Compound & Case & Theory & Remark & C_Q(⁷¹Ga) [MHz] & Electric-field-gradient (EFG) asymmetry η \\
\hline
InGaZnO₄ (amorphous, low density, 4.75 g/cm³) & Ga atom (bonded to 4 O; 3.28 Å from the defect) at interstitial H (charge +1; as a hydroxyl; nearest metals Ga at 2.4 Å, In at 2.7 Å, Ga at 3.3 Å, Zn at 3.5 Å and Ga at 3.7 Å) & r2SCAN meta-GGA & such values missed their lab check; a learned potential made the glass & -8.5 & 0.75 \\